According to rev-vdW-DF2//r²SCAN+rVV10, the reaction HF(g) → HF(surface, split or whole) on Si0.5Ge0.5(100)-(2×1), with one H on each dimer atom, after adsorbing 1.6 HF per nm² (1.23 nm² surface cell) (remark: r2SCAN+rVV10 missed its lab check on metals; a rebuilt layer, which a real surface needn't reach; one random arrangement of the alloy) has an average reaction energy from zero to this coverage of -1.20 eV and an average reaction energy from 0.8 per nm² to this coverage of -1.33 eV. According to RPBE//r²SCAN+rVV10, the reaction HCl(g) → HCl(surface, split or whole) on hydroxylated β-Ga2O3(010), with 5.8 terminal OH and 5.8 bridging OH per nm², after adsorbing 1.5 HCl per nm² (1.37 nm² cell) (remark: not checked against measurements) has an average reaction energy from zero to this coverage of -0.74 eV and an average reaction energy from 0.7 per nm² to this coverage of -0.74 eV. According to r²SCAN+rVV10, the reaction 1/2 H2(g) → H(surface) on monolayer MoS2, after adsorbing 5.7 H per nm² (1.40 nm² cell) (remark: not checked against measurements; this coverage is unstable against its neighbours, or a lower structure was missed) has an average reaction energy from zero to this coverage of 1.33 eV and an average reaction energy from 2.9 per nm² to this coverage of 1.16 eV. According to r²SCAN+rVV10, the reaction S(g) → S(surface) on S-adsorbed Cu(110) (θ = 16.7 S/nm², initially adsorbate-free surface) (0.72 nm² surface cell) (remark: this method missed its lab check; a rebuilt layer, which a real surface needn't reach) has an average reaction energy from zero to this coverage of -4.16 eV.